Calculated properties

Calculations on orthorhombic CdAl$_2$GeN$_4$ (space group #36) with r2SCAN yield a formation energy of -0.79 eV/atom.
Calculations on Rb2LiFeF6 (space group Fm-3m) (element: Fe) with PBEsol+U+V (U and V by linear response) yield a largest atomic magnetic moment from PBEsol+U+V of 3.94 μ_B.
Calculations on tetragonal BaZn(O$_2$)$_2$ (space group #122) with r2SCAN yield a calculated density of 4.60 g/cc, an energy relative to competing phases of 249 meV atom⁻¹ and a cohesive energy of 3.82 eV/atom.
Calculations on tetragonal Na$_2$NbF$_6$ (space group #136) with PBE yield a calculated density of 3.07 g/cc, an energy relative to competing phases of 8 meV atom⁻¹ and a cohesive energy of 4.74 eV/atom.
Calculations on hexagonal Gd$_2$LuH$_3$S$_3$ (space group #187) with r2SCAN yield a shear modulus of elasticity of 73 GPa and a modulus of elasticity of 174 GPa.
Calculations on EuB4O7 (space group Pmn21) with r²SCAN+U, with Eu²⁺ and U = 5 eV yield an energy position of the first unoccupied 4f state from r²SCAN+U of 13.3 eV and a top of the occupied 4f states (r2SCAN+U) of 2.5 eV.
With r²SCAN+U, we obtain for triclinic Li$_2$TiSiO$_5$ (space group #2) (non-spin-polarized) a formation energy of -2.95 eV/atom.
Calculations on orthorhombic TlCuTiS$_3$ (space group #62) with r2SCAN yield an average volume per atom of 21.3 Å3/atom.
With r²SCAN+U, we obtain for orthorhombic V$_2$TcO$_7$ (space group #65) an average volume per atom of 14.6 Å3/atom.
With PBEsol+DMFT at 600 K with a fixed double counting, paramagnetic, we obtain for tetragonal CsTi$_2$Po$_2$O (space group #123) (double counting: fixed, kelvin: 600) a paramagnetic DMFT band gap of 0.0 eV, a DMFT mass renormalization of 1.5, a DMFT Sommerfeld coefficient C$_{el}$/T per formula unit of 11.3 mJ/(mol K²), a largest PM-state long-lived site magnetic moment along one axis calculated with DMFT of 0.4 μ_B and a highest DMFT-calculated instantaneous local moment along the quantization axis of 1.59 μ_B.
With r2SCAN, we obtain for tetragonal LuFe$_2$P$_2$ (space group #139) a calculated E$_{gap}$ of 0.00 eV.
Calculations on monoclinic VOBr$_2$ (space group #15) with r²SCAN+U+rVV10 yield an average volume per atom of 23.6 Å3/atom.